Calculated properties

Calculations on ordered Si₀.₅Ge₀.₅O₂ [I4₁md] with TPSS yield a ΔH_f of -2.20 eV per atom.
With PET-OMAD-S (machine-learned potential), we obtain for RbAg₂I₃ [Cmcm] a ΔH_f of -0.74 eV per atom.
With PBEsol, we obtain for ordered RbAuI₂.₅Cl₀.₅ [Cm] a ΔH_f of -0.88 eV per atom.
Calculations on RhPtPb₄ [Cmme] with PET-OMAD-S (machine-learned potential) yield a ΔH_f of -0.10 eV per atom.
With r2SCAN+rVV10, we obtain for ordered W₀.₅Mo₀.₅SeTe [Pmn2₁] (remark: doubtful: it includes the strain energy of another functional's geometry) a ΔH_f of -0.37 eV per atom.
Calculations on Hf₂Ti₂CN [Pm] with LDA (remark: doubtful: it includes the strain energy of another functional's geometry) yield a ΔH_f of -1.09 eV per atom.
With SevenNet-0 (machine-learned potential), we obtain for La₄AgAuCu₂Se₈ [P2] a ΔH_f of -1.31 eV per atom.
Calculations on D011 nickel trialuminide with PBEsol yield a ΔH_f of -0.42 eV per atom. Experiment gives it a formation enthalpy of -150.7 kJ/mol, or -0.3905 eV/atom (ε).
With PET-OMAD-S (machine-learned potential), we obtain for In₃Sn [I4/mmm] a ΔH_f of 0.00 eV per atom.
With optB88-vdW, we obtain for SnBiSbTe₄ [R3m] (remark: doubtful: it includes the strain energy of another functional's geometry) a ΔH_f of -0.21 eV per atom.
Calculations on CdMg₂O₃ [R3] with LDA (remark: doubtful: it includes the strain energy of another functional's geometry) yield a ΔH_f of -2.31 eV per atom.
Calculations on BiGaO₃ [R3c] with SevenNet-l3i5+D3(BJ) (machine-learned potential) yield a ΔH_f of -1.60 eV per atom.
Calculations on WGeSn [C2/m] with PET-OMAD-S (machine-learned potential) yield a ΔH_f of 0.19 eV per atom.
With PET-OMAD-S+D3(BJ) (machine-learned potential), we obtain for ordered Si₂.₅Ge₀.₅N₄ [I4̄] a ΔH_f of -1.10 eV per atom.
With PBEsol, we obtain for PtIrPd2Ge2Si2 [Pm] a ΔH_f of -0.59 eV per atom.
With PBEsol, we obtain for YSc₄N₅ [C2/m] a ΔH_f of -2.02 eV per atom.
With PET-OMat-S (machine-learned potential), we obtain for Co₃Ag₃Sn₂ [Pmm2] a ΔH_f of 0.24 eV per atom.
Calculations on Cs₂AgInCl₄F₂ [I4/mmm] with PET-MAD-S 1.6 (machine-learned potential) yield a ΔH_f of -1.99 eV per atom.
With LDA, we obtain for NbW₂SiGe₅ [Cm] (remark: doubtful: it includes the strain energy of another functional's geometry) a ΔH_f of -0.19 eV per atom.
Calculations on ordered GaTe₀.₅Se₀.₅ [R3m] with PET-MAD-S 1.6+D3(BJ) (machine-learned potential) yield a ΔH_f of -0.54 eV per atom.
With AM05, we obtain for In2Ga6P6AsSb [Cm] a ΔH_f of -0.27 eV per atom.
With r2SCAN, we obtain for TaSi [P6₃/mmc] (remark: doubtful: it includes the strain energy of another functional's geometry) a ΔH_f of 0.24 eV per atom.
With LDA, we obtain for a 2D form of ordered Zr₀.₅Ti₀.₅Te₀.₅Se₁.₅ (remark: doubtful: it includes the strain energy of another functional's geometry) a ΔH_f of -1.04 eV per atom.
Calculations on dicalcium nitride (Ca₂N) [R3̄m] with PBE+D3(BJ) (remark: doubtful: it includes the strain energy of another functional's geometry) yield a ΔH_f of -0.81 eV per atom.